Simulation summary

| crystal | case | functional | remark | ΔE$_{mix}$ vs. isostructural 2D Nb$_{3}$SnS$_{8}$ and 2D Nb$_{3}$SnSe$_{8}$ [meV per atom] |
|---|---|---|---|---|
| Nb3SnSe6S2 | sheet | GFN1-xTB (tight binding) | doubtful: the cell and its end members may not have kept one structure | 12.28 |